Simulation summary

We ran vdW-DF3-opt1 on a (1 0 1) slab of Sc3AuIn2 in P4/mmm, tetragonal (12.7 Å film) (remark: doubtful: it includes the strain energy of another functional's geometry) and found that its surface energy γ is 1.46 J/m^2.
We ran HSE12s on a (1 1 0) slab of Fe2Co in I4/mmm, tetragonal (5.9 Å film) (remark: doubtful: it includes the strain energy of another functional's geometry) and found that its surface energy γ is 2.26 J/m^2.
We ran PET-OMat-S (machine-learned potential) on a (10-10) slab of Hf5MoN6 in P-62m, hexagonal (13.8 Å film) and found that its surface energy γ is 1.92 J/m^2.
When a (1 1 0) slab of CaYAuSn in F-43m, cubic (12.9 Å film) is calculated with HISS+SOC (remark: doubtful: it includes the strain energy of another functional's geometry), the surface energy γ is 0.72 J/m^2.